Computed values

Crystal & Symmetry & Theory & Hole polaron coupling constant α & Electron polaron coupling constant α \\
\hline
GaAl$_{7}$O$_{12}$ & R$\bar{3}$, No. 148 & r²SCAN & 6.4 & 1.7 \\
Si$_{2}$ON$_{2}$ (disilicon dinitride oxide) & Cmc2$_{1}$, No. 36 & r²SCAN & 2.8 & 1.1 \\
IrSiS & P21/c & r²SCAN & 0.18 & 0.32 \\
Ba$_{2}$ZnTeO$_{6}$ & Fm$\bar{3}$m, No. 225 & r²SCAN & 4.2 & 1.4 \\
Cu$_{2}$BeSnTe$_{4}$ & I$\bar{4}$, No. 82 & r²SCAN & 0.11 & 0.087 \\
Zn$_{3}$BeSe$_{4}$ & P$\bar{4}$3m, No. 215 & r²SCAN & 0.91 & 0.41 \\
Cd$_{4}$TeSe$_{3}$ & P$\bar{4}$3m, No. 215 & r²SCAN & 0.90 & 0.35 \\
CdZn$_{3}$Te$_{4}$ & P$\bar{4}$3m, No. 215 & r²SCAN & 0.58 & 0.26 \\